DFT results

Formula & Case & Theory & Average electron effective mass [m0] \\
\hline
MoS₂Se₆W₃ & nanosheet, strained +1% along both in-plane axes & GFN1-xTB (tight binding) & 0.48 \\
stannite-type CuGaS₄Zn₂ & +2% strain along the [001] axis, no transverse cell relaxation & GGA-PBEsol & 0.15 \\